Compound  Space group  System  Theory  Remark  Result
3C-SiC  -  C-site Cd (CdC)  r2SCAN meta-GGA  this charge state isn't settled  Bader charge of the Cd atom (defect charge +2) -0.08 e; Bader charge of the Cd atom (defect charge +1) -0.64 e; Bader charge of the Cd atom (defect charge 0) -0.68 e
zinc-blende GaAs  F-43m  Cd on Ga's site  r2SCAN meta-GGA  -  Bader charge of the Cd atom (defect charge -1) 0.50 e
CuAu-ordered GaAlAs2  P-4m2  Cd on Al's site, an ordered alloy  r2SCAN meta-GGA  -  Bader charge of the Cd atom (defect charge 0) 0.53 e; Bader charge of the Cd atom (defect charge -1) 0.52 e
zinc-blende GeSi  F-43m  Cd on Si's site  r2SCAN meta-GGA  this charge state isn't settled  Bader charge of the Cd atom (defect charge 0) 0.15 e
GeSi3  P-4m2  Cd on Ge's site, an ordered alloy  r2SCAN meta-GGA  this charge state isn't settled; may be far off, from a poor partition  Bader charge of the Cd atom (defect charge 0) 0.00 e
ferroelectric orthorhombic HfO2  -  Hf-site Cd (CdHf)  r2SCAN meta-GGA  -  Bader charge of the Cd atom (defect charge 0) 1.35 e; Bader charge of the Cd atom (defect charge -2) 1.37 e
beta-Ga2O3  C2/m  Ga-site Cd (CdGa), Wyckoff letter i, multiplicity 4, bonded to 6 O, mean bond length 2.00 Å  r2SCAN meta-GGA  this charge state isn't settled  Bader charge of the Cd atom (defect charge +1) 1.47 e; Bader charge of the Cd atom (defect charge -1) 1.32 e
InAl7N8  Cm  Cd on In's site, an ordered alloy  r2SCAN meta-GGA  -  Bader charge of the Cd atom (defect charge -1) 0.94 e
cubic Y2O3  Ia-3  Cd on Y's site, on the 8a site with 6 O neighbours at a mean 2.28 Å  r2SCAN meta-GGA  this charge state isn't settled  Bader charge of the Cd atom (defect charge +1) 1.40 e; Bader charge of the Cd atom (defect charge -1) 1.28 e; Bader charge of the Cd atom (defect charge -3) 0.11 e
CdF2(111)  -  top Cd atom (originally bonded to 7 F), 1.50 nm^2 surface supercell  r2SCAN+rVV10  -  Bader charge of the Cd atom 1.53 e; length of the Cd atom's shortest bond to the surface 2.32 Å
diamond (C)  -  substitutional Cd (CdC)  r2SCAN meta-GGA  -  Bader charge of the Cd atom (defect charge +2) 0.99 e; Bader charge of the Cd atom (defect charge +1) 0.95 e; Bader charge of the Cd atom (defect charge 0) 0.89 e; Bader charge of the Cd atom (defect charge -1) 0.84 e; Bader charge of the Cd atom (defect charge -2) 0.78 e